Calculated properties

HSEsol+SOC run on IrRu2O6 (#164), (0001)-plane biaxial strain: +1.6% finished: DOS within ~0.2 eV of EF = 0.233 states/eV per atom
r2SCAN-L run on Pd2Nb (#71), P = 9 GPa finished: DOS within ~0.2 eV of EF = 0.594 states/eV per atom, Fermi velocity averaged over the Fermi surface = 5.692 10⁵ m/s
DFT-r2SCAN run on ordered MnRu2Si0.5Ge0.5 (#123) finished: DOS within ~0.2 eV of EF = 0.544 states/eV per atom, spin polarisation near the Fermi level = 90.30 %, polycrystalline shear modulus in the Voigt-Reuss-Hill approximation = 135.0 GPa, VRH-averaged elastic modulus E = 342.9 GPa, elastic modulus C11 = 439.4 GPa, elastic modulus C12 = 132.9 GPa
HSEsol run on Ni5PdPt4 (#123) finished: DOS within ~0.2 eV of EF = 0.363 states/eV per atom, spin polarisation near the Fermi level = -41.57 %, max. atomic spin moment ms = 1.229 Bohr magnetons
PBEsol+SOC run on orthorhombic OsB2 finished: DOS within ~0.2 eV of EF = 0.208 states/eV per atom
PBEsol+D3 run on AgO2F (C2221) finished: DOS within ~0.2 eV of EF = 0.164 states/eV per atom
DFT-r2SCAN run on Co2Ta (#139) finished: DOS within ~0.2 eV of EF = 0.570 states/eV per atom, Fermi velocity averaged over the Fermi surface = 3.216 10⁵ m/s, spin polarisation near the Fermi level = -34.81 %, max. atomic spin moment ms = 1.593 Bohr magnetons
optB88-vdW run on L12 Pt3Ti (remark: doubtful) finished: DOS within ~0.2 eV of EF = 0.543 states/eV per atom
MS-PBEl run on TaHf2S2Se4 (#156), uniaxially strained by -0.8% along [0001] finished: DOS within ~0.2 eV of EF = 0.294 states/eV per atom
r2SCAN-L run on hexagonal YSi2 finished: DOS within ~0.2 eV of EF = 0.581 states/eV per atom, Fermi velocity averaged over the Fermi surface = 7.005 10⁵ m/s
DFT-PBEsol run on MnAgS2 (#194), at the lattice parameters of AgNiS2 (remark: doubtful) finished: DOS within ~0.2 eV of EF = 0.390 states/eV per atom
DFT-PBEsol run on La2CoCuO6 (R-3) finished: DOS within ~0.2 eV of EF = 0.600 states/eV per atom, spin polarisation near the Fermi level = -91.85 %, max. atomic spin moment ms = 0.871 Bohr magnetons
DFT-HSE06 run on La3B2C2As2 (C2/m) finished: DOS within ~0.2 eV of EF = 0.197 states/eV per atom
r2SCAN+D3(BJ)-ATM run on CdZr3N (Cmcm) finished: DOS within ~0.2 eV of EF = 0.549 states/eV per atom
DFT-PBEsol run on Pd4TiSc3 (#139), (001)-plane biaxial strain: -1% finished: DOS within ~0.2 eV of EF = 0.939 states/eV per atom, total energy per atom referenced to zero strain = 1.430 meV/atom, average in-plane stress (σxx + σyy)/2 (tensile > 0) = -1.137 GPa
vdW-DF3-opt2 run on CoOs4Hf5 (#123), (001)-plane biaxial strain: +3% (remark: doubtful) finished: DOS within ~0.2 eV of EF = 0.368 states/eV per atom, total energy per atom referenced to zero strain = 39.42 meV/atom
MS2 run on Au5Hf3 (#123) finished: DOS within ~0.2 eV of EF = 0.521 states/eV per atom
DFT (LDA) run on Ni2HfSi2 (#139), uniaxially strained by -0.75% along [100] finished: DOS within ~0.2 eV of EF = 0.529 states/eV per atom
PBEsol+SOC run on B1 YSe finished: DOS within ~0.2 eV of EF = 0.485 states/eV per atom, Fermi velocity averaged over the Fermi surface = 8.676 10⁵ m/s
DFT-r2SCAN run on In3PtPd2Ti3 (#189) finished: DOS within ~0.2 eV of EF = 0.389 states/eV per atom, spin polarisation near the Fermi level = 27.51 %, max. atomic spin moment ms = 0.613 Bohr magnetons
DFT-r2SCAN run on Pb4In2CuAu (#156), at the lattice parameters of AuCuIn2Sn4 (remark: doubtful) finished: DOS within ~0.2 eV of EF = 0.350 states/eV per atom
DFT-PBEsol run on ScPd2Pb (Fm-3m) finished: DOS within ~0.2 eV of EF = 0.485 states/eV per atom, Fermi velocity averaged over the Fermi surface = 5.286 10⁵ m/s
DFT-PBEsol run on Mo2NiSi2 (#12), uniaxially strained by +2% along [001] finished: DOS within ~0.2 eV of EF = 0.505 states/eV per atom, total energy per atom referenced to zero strain = 1.917 meV/atom, tension-positive uniaxial stress = 2.950 GPa
N12-SX run on Zn2AgLa (#225), at the lattice parameters of ZrAgZn2 finished: DOS within ~0.2 eV of EF = 0.209 states/eV per atom, Fermi velocity averaged over the Fermi surface = 6.753 10⁵ m/s
DFT-PBEsol run on Cu4PtNb (#216) finished: DOS within ~0.2 eV of EF = 0.602 states/eV per atom
DFT-HSE06 run on InB3NP3 (Pm), on the lattice of GaB3NP3 finished: DOS within ~0.2 eV of EF = 0.092 states/eV per atom
OFR2 run on VWTe4 (#35) finished: DOS within ~0.2 eV of EF = 0.631 states/eV per atom
WC run on InB2P2Sb (#156), at the lattice parameters of GaB2P2Sb finished: DOS within ~0.2 eV of EF = 0.153 states/eV per atom
BEEF-vdW run on VTe2 (#186), (0001)-plane biaxial strain: +2.25% finished: DOS within ~0.2 eV of EF = 0.882 states/eV per atom, spin polarisation near the Fermi level = 78.47 %, max. atomic spin moment ms = 1.419 Bohr magnetons, total energy per atom referenced to zero strain = 5.601 meV/atom, average in-plane stress (σxx + σyy)/2 (tensile > 0) = 1.245 GPa
DFT-HSE06 run on PdPtGe2Si2 (#166) finished: DOS within ~0.2 eV of EF = 0.295 states/eV per atom
DFT (LDA) run on hexagonal GaTe (#194), P = 8 GPa finished: DOS within ~0.2 eV of EF = 0.040 states/eV per atom
DFT-r2SCAN run on PdHfSb (#189), (0001)-plane biaxial strain: +1% finished: DOS within ~0.2 eV of EF = 0.735 states/eV per atom, total energy per atom referenced to zero strain = 1.632 meV/atom, average in-plane stress (σxx + σyy)/2 (tensile > 0) = 1.382 GPa